Crystal & Symmetry & Theory & Spectral reflectance R(λ) at 450 nm [%] & Spectral reflectance R(λ) at 550 nm [%] & Spectral reflectance R(λ) at 633 nm [%] & Spectral reflectance R(λ) at 650 nm [%] \\
\hline
orthorhombic Al4Ag4Mg3 & Immm & r2SCAN & 67 & 72 & 75 & 75 \\
orthorhombic Al2PuSi2 & Imma & r2SCAN & 57 & 60 & 62 & 63 \\
HfTi4Mn & C2/m & r2SCAN & 57 & 57 & 56 & 56 \\
tetragonal InPt2LaSi & P4/nmm & r2SCAN & 41 & 46 & 47 & 47 \\
tetragonal Ni4La2P3 & I-4m2 & r2SCAN & 41 & 46 & 48 & 49 \\
tetragonal Zn2Rh3 & P4/mmm & r2SCAN & 59 & 66 & 63 & 64 \\
orthorhombic AgCu6 & Immm & r2SCAN & 58 & 68 & 73 & 75 \\
rhombohedral GaRh2Sc4 & R-3m & r2SCAN & 40 & 41 & 51 & 51 \\